According to PBEsol + Landauer transport, Mn substituting for Al at the Σ5 (310)[001] symmetric tilt grain boundary in θ-CuAl2 (solute coverage of 1.1 nm⁻²) (remark: the same calculation in r2SCAN missed its lab check on pure metals' clean boundaries; may include another fault beside the boundary; what a magnetic solute adds depends strongly on the functional; may not be converged) has a ΔRA relative to the clean boundary of 0.11 fΩ m², an AR of 0.557 fΩ m², a mean electron reflectance of 34.8 % and a Landauer conductance per unit area of 0.6240 ×10¹⁵ S/m².
According to ωB97X-D3(BJ), the product complex formed when RhF6 is protonolyzed by (CH3)2NNH2 in the gas phase to Rh(CH3N(CH3)NH)F5 and HF (quartet PES) has a H-F bond distance (bond that forms during the reaction) of 0.97 angstrom and a H–F Mayer BO (bond made in the reaction) of 0.85.